According to rev-vdW-DF2, Ru in place of one Si atom 5.4 Å below the Si-terminated C49-TiSi2(021) surface (axes a < c < b) (remark: the real surface would probably be partly covered by its own adatoms) has a height of Ru relative to the top atomic plane of the clean surface of -5.64 Å, a displacement Δr of Ru from its nominal lattice site of 0.53 Å, a distance between Ru and the closest Si atom of 2.50 Å, a distance between Ru and the closest Ti atom of 2.62 Å, a Ru Bader charge of -0.89 e and a maximum atomic displacement d_max in the host of 0.32 Å.